crystal, symmetry, case, functional, remark, result, experiment
ordered Hf₀.₅Zr₀.₅Si, #38, spin-orbit: if heavy, "the Boltzmann equation for a metal (r²SCAN, scaled by Ziman's formula, with PBEsol's spin-orbit correction)", -, "phonon-limited resistivity at 77 K by Ziman's formula in r2SCAN, with any correction for spin-orbit coupling 1.56 μΩ cm", -
GaGe2Si4As, R3m, temperature: 300, r2SCAN meta-GGA, -, lattice thermal conductivity in its best direction at 300 K by the Boltzmann equation in r2SCAN 55.67 W/(m K); mean lattice thermal conductivity with one isotope of each element at 300 K by the Boltzmann equation in r2SCAN 55.87 W/(m K); share of the heat-carrying phonons' scattering that is by four-phonon collisions at 300 K by the Boltzmann equation in r2SCAN 7.9 %; free path beyond which half of the heat is carried at 300 K by the Boltzmann equation in r2SCAN 153.2 nm; lattice thermal conductivity along a at 300 K by the Boltzmann equation in r2SCAN 55.67 W/(m K); lattice thermal conductivity along b at 300 K by the Boltzmann equation in r2SCAN 55.67 W/(m K), -
Zr₂N, #136, -, GGA-PBEsol, -, shear modulus 79 GPa; Young's modulus 207 GPa, -
Nb₅Ta₂Hf, #166, -, r2SCAN meta-GGA, -, density 11.29 g/cm³; energy above competing phases 34 meV/atom; cohesive energy 6.77 eV/atom; states at Fermi level 1.33 per eV per atom, -
ordered In₀.₅Ga₀.₅As, #33, -, r²SCAN+rVV10, -, density 5.52 g/cm³; energy above competing phases 16 meV/atom; cohesive energy 3.33 eV/atom, -
AlAgGe₂P₄, #121, temperature: 300, "Boltzmann equation in PET-MAD, on a structure that the potential relaxed and DFT didn't", -, share of the lattice thermal conductivity that is tunnelling between modes at 300 K by the Boltzmann equation in a learned potential 0.89 %; share of the heat-carrying phonons' scattering that is by four-phonon collisions at 300 K by the Boltzmann equation in a learned potential 9.2 %; free path beyond which half of the heat is carried at 300 K by the Boltzmann equation in a learned potential 166.4 nm; lattice thermal conductivity along a at 300 K by the Boltzmann equation in a learned potential 12.21 W/(m K); lattice thermal conductivity along b at 300 K by the Boltzmann equation in a learned potential 12.21 W/(m K); lattice thermal conductivity along c at 300 K by the Boltzmann equation in a learned potential 9.72 W/(m K), -
CsB₂PO₆, #33, spin-paired calculation, r2SCAN meta-GGA, -, density 3.48 g/cm³; cohesive energy 5.83 eV/atom, -
In₂TlKTeSe₃, #4, temperature: 300, r²SCAN+rVV10, -, lattice thermal conductivity in its best direction at 300 K by the Boltzmann equation in r2SCAN 0.96 W/(m K); mean lattice thermal conductivity with one isotope of each element at 300 K by the Boltzmann equation in r2SCAN 0.55 W/(m K); share of the heat-carrying phonons' scattering that is by four-phonon collisions at 300 K by the Boltzmann equation in r2SCAN 26.0 %; free path beyond which half of the heat is carried at 300 K by the Boltzmann equation in r2SCAN 4.6 nm; lattice thermal conductivity along a at 300 K by the Boltzmann equation in r2SCAN 0.33 W/(m K); lattice thermal conductivity along b at 300 K by the Boltzmann equation in r2SCAN 0.35 W/(m K), -
ZnP₂N₄, #82, -, r2SCAN meta-GGA, -, magnetic moment 0.0 μB per atom, -
6H-barium ruthenium trioxide (101̄0), -, -, r2SCAN meta-GGA, -, surface energy 1.1 J/m², -
Y5SnS4, I4/m, (001) surface, r²SCAN+rVV10, -, work function 2.9 eV, -
ZrScN₂, #194, "wavelength: 633, thickness: 10", GGA-PBEsol, -, redness a* -10; yellowness b* 11; chroma C* 15; share of sunlight that a flat surface absorbs 59 %; transmittance of daylight through a film 10 nm thick 34 %; width of the hyperbolic range of photon energy 0.04 eV, -
pyrochlore lutetium dititanate, -, -, HSE06 hybrid DFT, -, calculated least direct gap 4.47 eV; calculated band gap with spin-orbit coupling 4.43 eV; density 7.42 g/cm³; energy above competing phases 21 meV/atom, density 7290 kg/m³
BeIBr, #33, -, HSE06+D3, -, calculated band gap 5.4 eV, -
SnGa₂ZnN₄ (102), #121, -, r2SCAN meta-GGA, -, ionization energy 5.3 eV, -
Zn2MnF6, I4/m, -, r²SCAN+U, -, volume 13 Å³ per atom, -
CaBaSi, #62, -, r2SCAN meta-GGA, -, magnetic moment 0.0 μB per atom, -
HgAg₂, #71, -, r²SCAN+rVV10, -, formation energy 0.0 eV per atom, -
rhombohedral KNbO3, R3m, (11-20) surface, r2SCAN meta-GGA, -, surface energy 1.0 J/m², -
SnCu₄, #166, -, r²SCAN+rVV10, -, density 9.31 g/cm³; cohesive energy 3.95 eV/atom; states at Fermi level 0.234 per eV per atom, -
InCu₃, #59, -, r²SCAN+rVV10, -, volume 14 Å³ per atom, -
Ta₅Bi₃K₈O₂₄, #12, -, HSE06 hybrid DFT, -, volume 15 Å³ per atom, -
InBi₂K₃S₆, #164, -, r²SCAN+rVV10, -, bulk modulus 47 GPa, -
Ir3Ge2Te, P212121, no spin, r²SCAN+rVV10, -, formation energy -0.2 eV per atom, -
Zr₅PaN₆, #12, -, r2SCAN meta-GGA, -, logarithmic mean energy of the phonons that couple in r2SCAN 28.3 meV; London penetration depth without defects 49 nm; coherence length without defects in r2SCAN 70 nm; spread of the superconducting gap over the Fermi surface in r2SCAN 51 %; product of λ and the phonons' mean square energy in r2SCAN 887 meV², -
GaNi₁₁Ge₆O₂₄ (011̄3), #164, -, r2SCAN meta-GGA, -, surface energy 1.3 J/m², -
Ti4VC4, C2/m, -, r2SCAN meta-GGA, -, volume 11 Å³ per atom, -
Ti₃PbO₇, #119, -, r²SCANh, without LO-TO splitting, highest zone-center phonon 650 cm⁻¹, -
Pt₂K₂Ge, #71, -, r2SCAN meta-GGA, -, magnetic moment 0.0 μB per atom, -
Mg5V6O10F2, P4/mmm, -, r²SCAN+U, -, magnetic moment 0.0 μB per atom, -
Bi₄As₄O₁₁S, #1, -, r²SCAN+D4, -, shear modulus 21 GPa; Young's modulus 51 GPa, -
IrMn₂O₆, #136, -, r²SCAN+U, -, magnetic moment 0.6 μB per atom, -